Simulation summary

Task: estimate the r2SCAN result for ye'elimite (calcium sulfoaluminate) (I-43m).
Answer: mean Bader atomic volume of calcium 13.2 Å^3, mean Bader atomic volume of aluminum 3.5 Å^3, mean Bader atomic volume of sulfur 3.3 Å^3 and mean Bader atomic volume of oxygen 18.6 Å^3

Q: What does r2SCAN+U give for V7O13 (P1)?
A: The mean Bader atomic volume of vanadium is 7.2 Å^3 and the mean Bader atomic volume of oxygen is 11.6 Å^3.

Q: What does r2SCAN give for tetragonal HfTi8 (I4/mmm)?
A: The mean Bader atomic volume of hafnium is 25.8 Å^3 and the mean Bader atomic volume of titanium is 16.9 Å^3.

Q: What does r2SCAN give for tetragonal CaRuGa5 (P4/mmm)?
A: The mean Bader atomic volume of calcium is 12.5 Å^3, the mean Bader atomic volume of ruthenium is 20.1 Å^3 and the mean Bader atomic volume of gallium is 19.0 Å^3.

Q: What does r2SCAN+rVV10 give for C10H17IO5 (P21)?
A: The mean Bader atomic volume of carbon is 7.3 Å^3, the mean Bader atomic volume of hydrogen is 6.5 Å^3, the mean Bader atomic volume of oxygen is 14.0 Å^3 and the mean Bader atomic volume of iodine is 45.1 Å^3.

Q: What does r2SCAN give for tetragonal Dy5Tl3 (I4/mcm)?
A: The mean Bader atomic volume of dysprosium is 22.0 Å^3 and the mean Bader atomic volume of thallium is 39.3 Å^3.

Q: What does r2SCAN+rVV10 give for tetragonal Na4SnSe4 (P-42_1c)?
A: The mean Bader atomic volume of sodium is 10.4 Å^3, the mean Bader atomic volume of tin is 20.7 Å^3 and the mean Bader atomic volume of selenium is 43.8 Å^3.

Q: What does r2SCAN+rVV10 give for triclinic C10H13NO5 (P-1)?
A: The mean Bader atomic volume of carbon is 9.3 Å^3, the mean Bader atomic volume of hydrogen is 4.6 Å^3, the mean Bader atomic volume of oxygen is 16.6 Å^3 and the mean Bader atomic volume of nitrogen is 12.8 Å^3.

Task: estimate the r2SCAN result for Nb2Te2S (P21/m).
Answer: mean Bader atomic volume of niobium 15.2 Å^3, mean Bader atomic volume of tellurium 30.4 Å^3 and mean Bader atomic volume of sulfur 24.3 Å^3

Q: What does r2SCAN give for SrPd2GaGe (P4/nmm)?
A: The mean Bader atomic volume of strontium is 18.2 Å^3, the mean Bader atomic volume of palladium is 22.2 Å^3, the mean Bader atomic volume of gallium is 17.4 Å^3 and the mean Bader atomic volume of germanium is 19.0 Å^3.

Task: estimate the r2SCAN+rVV10 result for monoclinic La6Ge2AsSe3 (C2/m).
Answer: mean Bader atomic volume of lanthanum 23.6 Å^3, mean Bader atomic volume of germanium 36.2 Å^3, mean Bader atomic volume of arsenic 35.3 Å^3 and mean Bader atomic volume of selenium 34.7 Å^3

Q: What does r2SCAN+U+rVV10 give for RbWBr6 (C2/c)?
A: The mean Bader atomic volume of rubidium is 28.6 Å^3, the mean Bader atomic volume of tungsten is 13.2 Å^3 and the mean Bader atomic volume of bromine is 34.2 Å^3.

Q: What does r2SCAN give for rhombohedral Ba2Au6InSi (R-3m)?
A: The mean Bader atomic volume of barium is 28.4 Å^3, the mean Bader atomic volume of gold is 27.0 Å^3, the mean Bader atomic volume of indium is 20.6 Å^3 and the mean Bader atomic volume of silicon is 10.6 Å^3.

Task: estimate the r2SCAN result for Ir3Te4Se2 (C2/m).
Answer: mean Bader atomic volume of iridium 19.6 Å^3, mean Bader atomic volume of tellurium 24.9 Å^3 and mean Bader atomic volume of selenium 22.5 Å^3

Q: What does r2SCAN+rVV10 give for rhombohedral InGeTe3 (R-3)?
A: The mean Bader atomic volume of indium is 20.2 Å^3, the mean Bader atomic volume of germanium is 19.8 Å^3 and the mean Bader atomic volume of tellurium is 39.7 Å^3.

Q: What does r2SCAN+rVV10 give for orthorhombic TlCeMgS3 (Pnma)?
A: The mean Bader atomic volume of thallium is 29.7 Å^3, the mean Bader atomic volume of cerium is 20.6 Å^3, the mean Bader atomic volume of magnesium is 5.9 Å^3 and the mean Bader atomic volume of sulfur is 30.6 Å^3.

Q: What does r2SCAN give for tetragonal ZrNiGe2 (P4/nmm)?
A: The mean Bader atomic volume of zirconium is 14.1 Å^3, the mean Bader atomic volume of nickel is 12.5 Å^3 and the mean Bader atomic volume of germanium is 19.0 Å^3.

Q: What does r2SCAN give for Pd4InSe8 (F-43m)?
A: The mean Bader atomic volume of palladium is 16.1 Å^3, the mean Bader atomic volume of indium is 22.8 Å^3 and the mean Bader atomic volume of selenium is 27.6 Å^3.

Q: What does r2SCAN+rVV10 give for orthorhombic BaYAgTeSe2 (Cmcm)?
A: The mean Bader atomic volume of silver is 20.7 Å^3, the mean Bader atomic volume of barium is 27.8 Å^3, the mean Bader atomic volume of yttrium is 15.7 Å^3, the mean Bader atomic volume of tellurium is 38.4 Å^3 and the mean Bader atomic volume of selenium is 36.1 Å^3.

Task: estimate the r2SCAN result for trigonal LaMgPt2Ge2 (P-3m1).
Answer: mean Bader atomic volume of lanthanum 21.9 Å^3, mean Bader atomic volume of magnesium 5.5 Å^3, mean Bader atomic volume of platinum 26.1 Å^3 and mean Bader atomic volume of germanium 18.8 Å^3

Task: estimate the r2SCAN+rVV10 result for C11H10CrO3 (P21/m).
Answer: mean Bader atomic volume of chromium 8.8 Å^3, mean Bader atomic volume of hydrogen 6.5 Å^3, mean Bader atomic volume of carbon 10.2 Å^3 and mean Bader atomic volume of oxygen 20.2 Å^3

Task: estimate the r2SCAN result for tetragonal Ni4FeS4 (I-42m).
Answer: mean Bader atomic volume of nickel 11.9 Å^3, mean Bader atomic volume of iron 9.8 Å^3 and mean Bader atomic volume of sulfur 19.2 Å^3

Q: What does r2SCAN+rVV10 give for monoclinic Np2ZrS6 (C2/m)?
A: The mean Bader atomic volume of neptunium is 18.8 Å^3, the mean Bader atomic volume of zirconium is 12.8 Å^3 and the mean Bader atomic volume of sulfur is 27.3 Å^3.

Q: What does r2SCAN+rVV10 give for YSnSe (I4/mmm)?
A: The mean Bader atomic volume of yttrium is 15.9 Å^3, the mean Bader atomic volume of tin is 28.7 Å^3 and the mean Bader atomic volume of selenium is 30.6 Å^3.